With DFT (r2SCAN), we obtain for HoYO2Te in P2_1/m, monoclinic a mean Ho Bader volume of 14.8 Å3, a mean Y Bader volume of 13.9 Å3, a mean O Bader volume of 13.9 Å3 and a mean Te Bader volume of 44.1 Å3. With r2SCAN+rVV10, we obtain for C11H18N2O3S2 in P-1, triclinic a mean C Bader volume of 7.8 Å3, a mean H Bader volume of 6.2 Å3, a mean O Bader volume of 16.4 Å3, a mean N Bader volume of 12.1 Å3 and a mean S Bader volume of 27.1 Å3. Calculations on MnIn3O6 in R-3, rhombohedral with r2SCAN+U yield a mean Mn Bader volume of 8.3 Å3, a mean In Bader volume of 12.3 Å3 and a mean O Bader volume of 13.2 Å3. With DFT (r2SCAN), we obtain for Hf3ZnAl3 in C2/m, monoclinic a mean Hf Bader volume of 17.4 Å3, a mean Zn Bader volume of 20.8 Å3 and a mean Al Bader volume of 17.8 Å3. With DFT (r2SCAN), we obtain for Ti2Sb in I4/mmm, tetragonal a mean Ti Bader volume of 13.2 Å3 and a mean Sb Bader volume of 30.4 Å3. With r2SCAN+rVV10, we obtain for CsNaSb2 in Pnma, orthorhombic a mean Cs Bader volume of 39.9 Å3, a mean Na Bader volume of 11.6 Å3 and a mean Sb Bader volume of 49.7 Å3. With r2SCAN+U+rVV10, we obtain for C3H8CoN2O6 in P212121 a mean N Bader volume of 13.8 Å3, a mean H Bader volume of 4.3 Å3, a mean Co Bader volume of 9.2 Å3, a mean C Bader volume of 6.4 Å3 and a mean O Bader volume of 15.7 Å3. Calculations on Fr2PoBr6 in Fm-3m, cubic with r2SCAN+rVV10 yield a mean Fr Bader volume of 42.5 Å3, a mean Po Bader volume of 20.5 Å3 and a mean Br Bader volume of 38.5 Å3. With DFT (r2SCAN), we obtain for Pb2CrO4(TeO3) in P2_1/c, monoclinic a mean Pb Bader volume of 23.4 Å3, a mean Cr Bader volume of 7.2 Å3, a mean Te Bader volume of 16.9 Å3 and a mean O Bader volume of 15.5 Å3. Calculations on Ba6ZnAl in I4/mmm with DFT (r2SCAN) yield a mean Ba Bader volume of 50.9 Å3, a mean Zn Bader volume of 44.7 Å3 and a mean Al Bader volume of 51.6 Å3. With DFT (r2SCAN), we obtain for Ba2PtGa3 in Fmmm, orthorhombic a mean Ba Bader volume of 28.8 Å3, a mean Pt Bader volume of 32.1 Å3 and a mean Ga Bader volume of 25.9 Å3. With DFT (r2SCAN), we obtain for β-B6O a mean B Bader volume of 6.6 Å3 and a mean O Bader volume of 11.5 Å3. With DFT (r2SCAN), we obtain for PbZrO3 in Pba2, orthorhombic a mean Pb Bader volume of 21.7 Å3, a mean Zr Bader volume of 10.1 Å3 and a mean O Bader volume of 13.9 Å3. Calculations on BaCu2Zn in R-3m, rhombohedral with DFT (r2SCAN) yield a mean Ba Bader volume of 30.6 Å3, a mean Cu Bader volume of 19.4 Å3 and a mean Zn Bader volume of 19.8 Å3. Calculations on LaNiZn in C2/m, monoclinic with DFT (r2SCAN) yield a mean La Bader volume of 22.8 Å3, a mean Ni Bader volume of 18.0 Å3 and a mean Zn Bader volume of 18.9 Å3. With DFT (r2SCAN), we obtain for Cu2CdSn3S8 in R-3m, rhombohedral a mean Cu Bader volume of 15.3 Å3, a mean Cd Bader volume of 16.9 Å3, a mean Sn Bader volume of 14.8 Å3 and a mean S Bader volume of 26.9 Å3.